Relaxed structures from a DFT study of Si on Al's site in Ga3AlP4 (P-43m)

They can include metastable forms and reference structures, such as a clean host or a free molecule. Learned potentials proposed many of the starting structures, and made any amorphous part.

A periodic cell (Al5Ga18P24Si, charge +1), relaxed in r2SCAN:
48
Lattice="-5.4595 -5.4595 5.4595 -5.4595 5.4595 5.4595 -5.4595 0 -10.9189" pbc="T T T"
Ga -8.185 0.041 -8.19
P -6.838 1.386 -6.806
Ga -8.193 -2.734 -5.491
Al -5.473 0.002 -5.439
Ga -8.197 2.748 -5.424
P -9.595 -4.133 -4.14
P -6.845 -1.384 -4.095
P -9.554 1.36 -4.094
P -4.087 1.36 -4.077
Ga -10.945 -2.734 -2.734
Ga -8.186 -0.005 -2.725
Ga -2.729 -0.024 -2.723
Ga -5.457 2.723 -2.723
Ga -10.886 2.752 -2.744
P -9.549 -1.389 -1.383
P -4.112 -1.357 -1.364
P -12.27 1.386 -1.389
P -6.827 1.362 -1.36
P -9.561 4.107 -1.353
P -15.052 -1.311 -1.322
Ga -8.19 -2.744 -0.001
Al -10.906 0.001 -0.024
Al -5.472 0.001 0.021
Ga -8.189 2.729 -0.001
P -1.326 -1.308 1.319
P -12.267 -1.356 1.361
P -6.829 -1.388 1.38
P -9.553 1.363 1.358
P -4.109 1.387 1.386
P -6.822 4.108 1.354
Ga -5.436 -2.735 2.732
Ga -13.652 -0.027 2.722
Ga -8.194 -0.005 2.722
Ga -10.923 2.723 2.721
Ga -5.494 2.752 2.74
P -6.784 -4.134 4.141
P -9.538 -1.38 4.093
P -4.085 -1.355 4.08
P -12.296 1.361 4.074
P -6.827 1.361 4.091
Al -10.911 0.003 5.438
Ga -8.183 2.749 5.422
Si -5.459 -5.452 5.46
Ga -8.189 -2.732 5.486
Al -5.461 0.005 5.458
P -6.837 -1.355 6.836
P -9.543 1.387 6.804
Ga -8.196 0.04 8.187

A periodic cell (Al5Ga18P24Si, charge -1), relaxed in r2SCAN:
48
Lattice="-5.4595 -5.4595 5.4595 -5.4595 5.4595 5.4595 -5.4595 0 -10.9189" pbc="T T T"
P -6.816 -1.359 -9.525
Ga -8.174 0.032 -8.174
P -9.515 -1.364 -6.811
P -6.807 1.411 -6.825
Al -5.462 0.025 -5.468
Ga -8.228 -2.766 -5.371
Ga -8.171 2.741 -5.422
P -9.649 -4.165 -4.182
P -12.274 -1.368 -4.055
P -6.809 -1.351 -4.102
P -9.55 1.361 -4.089
Ga -10.825 -2.76 -2.763
Ga -5.472 -2.724 -2.721
Ga -13.632 0.031 -2.712
Ga -8.176 -0.006 -2.726
Ga -2.723 -0.003 -2.728
Ga -10.884 2.739 -2.708
P -14.996 -1.358 -1.354
P -4.1 -1.368 -1.365
P -6.821 1.375 -1.367
P -9.535 4.127 -1.369
P -9.55 -1.343 -1.35
P -12.283 1.404 -1.343
Ga -8.185 -2.726 -0.005
Al -10.925 0.016 0.006
Al -5.46 -0.013 -0.007
Ga -8.199 2.732 -0.005
P -9.558 -4.079 1.355
P -6.814 -1.378 1.374
P -12.295 -1.326 1.393
P -4.095 1.34 1.357
P -9.555 1.368 1.38
P -6.824 4.085 1.35
Ga -10.919 -2.717 2.72
Ga -5.413 -2.715 2.744
Ga -8.183 -0.018 2.736
Ga -13.704 0.101 2.686
Ga -5.462 2.738 2.741
P -6.813 -4.073 4.094
P -9.545 -1.379 4.111
P -6.819 1.343 4.099
P -12.279 1.361 4.104
Si -6.139 4.779 4.79
Ga -8.175 -2.725 5.503
Al -10.923 -0.016 5.465
Al -5.463 -0.023 5.46
Ga -8.176 2.738 5.463
P -9.561 1.342 6.828

A periodic cell (Al11Ga36P48Si, charge +1), relaxed in r2SCAN:
96
Lattice="5.4595 10.9189 5.4595 5.4595 5.4595 -10.9189 -5.4595 10.9189 -5.4595" pbc="T T T"
Ga 0.031 13.657 -13.65
P 1.366 15.02 -12.275
Ga 2.732 8.194 -10.89
Al 0 10.925 -10.913
Ga 2.737 13.649 -10.912
Al 0.004 16.383 -10.906
Ga 2.73 19.11 -10.919
P 4.095 9.57 -9.554
P 1.362 12.292 -9.553
P -1.367 15.02 -9.553
P 4.091 15.025 -9.551
P 1.366 17.753 -9.554
P 4.092 20.477 -9.553
Ga 2.733 5.502 -8.19
Ga -0.007 8.202 -8.182
Ga 5.433 8.193 -8.191
Ga 2.728 10.932 -8.183
Ga -2.732 10.963 -8.185
Ga 0.005 13.663 -8.188
Ga 5.453 13.651 -8.194
Ga 2.727 16.387 -8.184
Ga 5.458 19.112 -8.187
Ga 2.732 21.846 -8.193
P 4.1 6.831 -6.813
P 6.826 9.545 -6.84
P 1.366 9.561 -6.827
P -1.353 12.29 -6.819
P 4.098 12.292 -6.821
P 1.365 15.025 -6.816
P 6.816 15.024 -6.826
P 4.093 17.755 -6.821
P 1.368 20.483 -6.828
P 6.833 20.468 -6.821
P 4.102 23.22 -6.84
Ga 2.737 2.743 -5.467
Al 0.004 5.466 -5.459
Ga 2.731 8.204 -5.454
Al 0.013 10.924 -5.455
Al 5.468 10.924 -5.467
Ga -2.731 13.652 -5.486
Ga 2.73 13.654 -5.457
Ga 8.194 13.659 -5.491
Al -0.008 16.383 -5.451
Al 5.447 16.384 -5.459
Ga 2.721 19.113 -5.458
Ga -2.732 8.197 -5.427
P 1.366 6.833 -4.097
P -1.356 9.562 -4.094
P 4.103 9.566 -4.094
P -4.138 12.247 -4.138
P 1.365 12.293 -4.093
P 6.841 12.305 -4.106
P -1.38 15.005 -4.093
P 4.091 15.023 -4.092
P 9.597 15.066 -4.138
P 1.353 17.764 -4.078
P 6.811 17.753 -4.098
P 4.072 20.485 -4.082
Ga 0.029 2.735 -2.726
Ga -2.723 5.462 -2.722
Ga 2.736 5.472 -2.732
Ga 0.006 8.19 -2.723
Ga 5.462 8.195 -2.729
Ga -2.729 10.897 -2.728
Ga 2.735 10.928 -2.732
Ga 0 13.651 -2.729
Ga 5.461 13.654 -2.737
Ga 2.725 16.387 -2.728
Ga -0.032 19.119 -2.724
P 1.366 4.11 -1.365
P -1.362 6.83 -1.363
P 4.098 6.832 -1.361
P 1.368 9.566 -1.369
P -1.374 12.287 -1.374
P 4.099 12.295 -1.366
P 1.365 15.018 -1.368
P 6.836 15.026 -1.386
P -1.363 17.739 -1.364
P 4.08 17.761 -1.359
P 1.323 20.525 -1.322
Si 0.003 0.005 0.003
Al 0.003 5.472 0.003
Ga 2.725 8.192 -0.006
Al 0.001 10.919 0.001
Al 5.46 10.924 -0.011
Ga 2.731 13.653 -0.002
Al 0 16.37 0
P 1.365 6.834 1.364
P 4.093 9.564 1.356
P 1.374 12.291 1.373
P 6.821 12.294 1.351
P 4.098 15.007 1.374
P 1.362 17.738 1.363
Ga 2.724 5.461 2.725
Ga 2.73 10.901 2.731
P 4.14 12.248 4.141

A periodic cell (Al5Ga18P24Si, charge +1), relaxed in HSE06 with forces of up to 0.10 eV/Å left:
48
Lattice="-5.4595 -5.4595 5.4595 -5.4595 5.4595 5.4595 -5.4595 0 -10.9189" pbc="T T T"
Ga -8.185 0.041 -8.19
P -6.838 1.386 -6.806
Ga -8.193 -2.734 -5.491
Al -5.473 0.002 -5.439
Ga -8.197 2.748 -5.424
P -9.595 -4.133 -4.14
P -6.845 -1.384 -4.095
P -9.554 1.36 -4.094
P -4.087 1.36 -4.077
Ga -10.945 -2.734 -2.734
Ga -8.186 -0.005 -2.725
Ga -2.729 -0.024 -2.723
Ga -5.457 2.723 -2.723
Ga -10.886 2.752 -2.744
P -9.549 -1.389 -1.383
P -4.112 -1.357 -1.364
P -12.27 1.386 -1.389
P -6.827 1.362 -1.36
P -9.561 4.107 -1.353
P -15.052 -1.311 -1.322
Ga -8.19 -2.744 -0.001
Al -10.906 0.001 -0.024
Al -5.472 0.001 0.021
Ga -8.189 2.729 -0.001
P -1.326 -1.308 1.319
P -12.267 -1.356 1.361
P -6.829 -1.388 1.38
P -9.553 1.363 1.358
P -4.109 1.387 1.386
P -6.822 4.108 1.354
Ga -5.436 -2.735 2.732
Ga -13.652 -0.027 2.722
Ga -8.194 -0.005 2.722
Ga -10.923 2.723 2.721
Ga -5.494 2.752 2.74
P -6.784 -4.134 4.141
P -9.538 -1.38 4.093
P -4.085 -1.355 4.08
P -12.296 1.361 4.074
P -6.827 1.361 4.091
Al -10.911 0.003 5.438
Ga -8.183 2.749 5.422
Si -5.459 -5.452 5.46
Ga -8.189 -2.732 5.486
Al -5.461 0.005 5.458
P -6.837 -1.355 6.836
P -9.543 1.387 6.804
Ga -8.196 0.04 8.187

A periodic cell (Al5Ga18P24Si, charge -1), relaxed in HSE06:
48
Lattice="-5.4595 -5.4595 5.4595 -5.4595 5.4595 5.4595 -5.4595 0 -10.9189" pbc="T T T"
P -6.814 -1.365 -9.531
Ga -8.166 0.033 -8.174
P -9.507 -1.365 -6.813
P -6.808 1.41 -6.814
Al -5.473 0.015 -5.459
Ga -8.232 -2.775 -5.37
Ga -8.173 2.744 -5.415
P -9.667 -4.184 -4.198
P -12.27 -1.361 -4.054
P -6.821 -1.358 -4.089
P -9.559 1.356 -4.097
Ga -10.83 -2.768 -2.767
Ga -5.461 -2.726 -2.725
Ga -13.637 0.029 -2.706
Ga -8.178 0.007 -2.723
Ga -2.721 0.004 -2.727
Ga -10.878 2.743 -2.708
P -6.824 -4.092 -1.364
P -9.544 -1.352 -1.359
P -4.099 -1.361 -1.368
P -6.815 1.373 -1.356
P -9.536 4.133 -1.362
P -15.002 -1.362 -1.348
P -12.279 1.404 -1.347
Ga -8.186 -2.727 0.002
Al -10.917 0.012 -0.006
Al -5.454 -0.011 0
Ga -8.194 2.739 -0.004
P -9.569 -4.083 1.352
P -6.812 -1.373 1.377
P -12.284 -1.322 1.387
P -4.089 1.343 1.36
P -9.549 1.361 1.37
P -6.821 4.093 1.355
Ga -10.92 -2.717 2.724
Ga -5.413 -2.715 2.745
Ga -8.183 -0.017 2.742
Ga -13.706 0.099 2.68
Ga -5.46 2.736 2.738
P -6.812 -4.072 4.101
P -9.549 -1.375 4.115
P -6.818 1.348 4.1
Si -6.144 4.778 4.786
Ga -8.174 -2.72 5.504
Al -10.927 -0.007 5.462
Al -5.463 -0.026 5.451
Ga -8.182 2.739 5.457
P -9.561 1.343 6.828

A periodic cell (Al5Ga18P24Si, net moment 1 μB), relaxed in HSE06 with forces of up to 0.10 eV/Å left:
48
Lattice="-5.4595 -5.4595 5.4595 -5.4595 5.4595 5.4595 -5.4595 0 -10.9189" pbc="T T T"
Ga -8.174 0.045 -8.199
P -6.831 1.379 -6.801
Ga -8.194 -2.739 -5.486
Al -5.461 0 -5.433
Ga -8.198 2.735 -5.432
P -9.598 -4.124 -4.138
P -6.845 -1.371 -4.097
P -9.553 1.358 -4.092
Ga -10.943 -2.742 -2.731
Ga -5.462 -2.722 -2.741
Ga -8.183 -0.005 -2.72
Ga -2.725 -0.03 -2.718
Ga -10.893 2.74 -2.743
P -6.841 -4.095 -1.391
P -9.556 -1.376 -1.379
P -4.111 -1.358 -1.357
P -12.271 1.384 -1.382
P -6.82 1.363 -1.362
P -9.564 4.108 -1.357
Ga -8.189 -2.723 -0.003
Al -10.907 -0.001 -0.016
Al -5.473 -0.004 0.015
Ga -8.189 2.74 -0.003
P -9.536 -4.095 1.383
P -12.272 -1.358 1.356
P -6.826 -1.378 1.38
P -9.554 1.363 1.356
P -4.111 1.382 1.382
P -6.819 4.108 1.357
Ga -10.915 -2.721 2.735
Ga -5.438 -2.743 2.732
Ga -13.657 -0.029 2.715
Ga -8.197 -0.007 2.718
Ga -5.487 2.74 2.74
P -6.786 -4.126 4.141
P -9.539 -1.369 4.097
P -4.08 -1.358 4.075
P -6.829 1.358 4.09
P -4.138 4.135 4.14
Al -10.922 0.001 5.433
Ga -8.182 2.737 5.43
Si -5.459 -5.435 5.457
Ga -8.189 -2.738 5.485
Al -5.461 0.008 5.458
P -6.838 -1.36 6.84
P -9.55 1.379 6.802
P -6.778 4.139 6.772
Ga -8.203 0.044 8.195

A periodic cell (Al5Ga18P24Si, charge +1), relaxed in DD-RSH-CAM:
48
Lattice="-5.4595 -5.4595 5.4595 -5.4595 5.4595 5.4595 -5.4595 0 -10.9189" pbc="T T T"
Ga -8.185 0.04 -8.19
P -6.832 1.381 -6.802
Ga -8.193 -2.734 -5.491
Al -5.474 0.003 -5.439
Ga -8.197 2.748 -5.424
P -9.6 -4.138 -4.145
P -6.839 -1.379 -4.101
P -9.559 1.354 -4.099
P -4.092 1.354 -4.082
Ga -10.945 -2.734 -2.734
Ga -8.186 -0.005 -2.725
Ga -2.729 -0.025 -2.723
Ga -5.457 2.723 -2.723
Ga -10.886 2.752 -2.744
P -9.555 -1.383 -1.376
P -4.118 -1.351 -1.357
P -12.264 1.381 -1.384
P -6.821 1.356 -1.355
P -15.059 -1.305 -1.316
P -9.567 4.113 -1.347
Ga -8.19 -2.745 -0.001
Al -10.907 0.002 -0.023
Al -5.472 0.002 0.021
Ga -8.189 2.729 -0.002
P -1.32 -1.303 1.313
P -6.816 4.114 1.348
P -12.261 -1.351 1.355
P -6.824 -1.383 1.374
P -9.558 1.357 1.353
P -4.114 1.382 1.381
Ga -5.436 -2.735 2.732
Ga -13.652 -0.028 2.722
Ga -8.194 -0.005 2.722
Ga -10.923 2.723 2.721
Ga -5.494 2.752 2.74
P -6.779 -4.139 4.146
P -9.544 -1.374 4.099
P -4.091 -1.349 4.086
P -12.29 1.356 4.079
P -6.821 1.355 4.096
Al -10.911 0.004 5.439
Ga -8.183 2.748 5.422
Si -5.46 -5.451 5.46
Ga -8.189 -2.733 5.485
Al -5.461 0.006 5.458
P -6.831 -1.35 6.83
P -9.548 1.381 6.799
Ga -8.196 0.039 8.187

A periodic cell (Al5Ga18P24Si, charge -1), relaxed in DD-RSH-CAM:
48
Lattice="-5.4595 -5.4595 5.4595 -5.4595 5.4595 5.4595 -5.4595 0 -10.9189" pbc="T T T"
P -6.808 -1.358 -9.532
Ga -8.166 0.036 -8.173
P -9.505 -1.364 -6.809
P -6.804 1.411 -6.812
Al -5.472 0.017 -5.46
Ga -8.237 -2.78 -5.365
Ga -8.172 2.744 -5.413
P -9.686 -4.202 -4.217
P -12.266 -1.36 -4.052
P -6.819 -1.355 -4.095
P -9.563 1.351 -4.101
Ga -10.824 -2.773 -2.772
Ga -5.463 -2.726 -2.725
Ga -13.636 0.031 -2.706
Ga -8.178 0.006 -2.723
Ga -2.718 0.002 -2.725
Ga -10.875 2.743 -2.708
P -4.103 -1.357 -1.364
P -9.549 -1.349 -1.357
P -6.814 1.37 -1.354
P -9.537 4.14 -1.361
P -15.003 -1.356 -1.342
P -12.277 1.405 -1.343
Ga -8.186 -2.727 0
Al -10.918 0.014 -0.006
Al -5.456 -0.011 0
Ga -8.196 2.739 -0.005
P -9.568 -4.088 1.352
P -6.81 -1.372 1.374
P -12.282 -1.316 1.386
P -4.096 1.342 1.359
P -9.552 1.358 1.369
P -6.817 4.095 1.351
Ga -10.92 -2.717 2.723
Ga -5.41 -2.715 2.745
Ga -8.182 -0.018 2.743
Ga -13.712 0.105 2.673
Ga -5.46 2.739 2.741
P -6.807 -4.073 4.106
P -9.551 -1.375 4.118
P -6.814 1.344 4.104
P -12.282 1.362 4.097
Si -6.142 4.78 4.788
Ga -8.174 -2.72 5.507
Al -10.925 -0.007 5.461
Al -5.463 -0.031 5.45
Ga -8.179 2.742 5.457
P -9.561 1.342 6.822

A periodic cell (Al5Ga18P24Si, net moment 1 μB), relaxed in DD-RSH-CAM:
48
Lattice="-5.4595 -5.4595 5.4595 -5.4595 5.4595 5.4595 -5.4595 0 -10.9189" pbc="T T T"
Ga -8.181 0.043 -8.193
P -6.828 1.374 -6.802
Ga -8.195 -2.739 -5.488
Al -5.461 -0.001 -5.437
Ga -8.199 2.736 -5.437
P -9.603 -4.134 -4.144
P -6.839 -1.371 -4.101
P -9.553 1.358 -4.094
P -4.086 1.361 -4.082
Ga -10.946 -2.741 -2.735
Ga -5.462 -2.723 -2.74
Ga -8.183 -0.008 -2.721
Ga -2.73 -0.028 -2.723
Ga -10.895 2.74 -2.744
P -9.56 -1.376 -1.376
P -4.113 -1.355 -1.354
P -12.27 1.378 -1.38
P -6.82 1.361 -1.359
P -9.565 4.109 -1.356
Ga -8.19 -2.727 -0.003
Al -10.908 -0.001 -0.015
Al -5.474 -0.003 0.014
Ga -8.189 2.739 -0.002
P -1.318 -1.31 1.313
P -12.271 -1.356 1.354
P -6.823 -1.378 1.376
P -9.558 1.362 1.353
P -4.113 1.378 1.379
P -6.816 4.109 1.356
Ga -10.916 -2.723 2.735
Ga -5.434 -2.74 2.733
Ga -13.651 -0.027 2.721
Ga -8.198 -0.007 2.718
Ga -5.484 2.741 2.741
P -6.78 -4.132 4.144
P -9.543 -1.369 4.1
P -4.088 -1.353 4.085
P -12.291 1.362 4.078
P -6.826 1.358 4.093
Al -10.92 -0.001 5.436
Ga -8.181 2.738 5.432
Si -5.463 -5.434 5.459
Ga -8.188 -2.737 5.487
Al -5.46 0.015 5.458
P -6.831 -1.354 6.83
P -9.551 1.375 6.802
Ga -8.199 0.041 8.189
P -9.601 -1.311 9.602
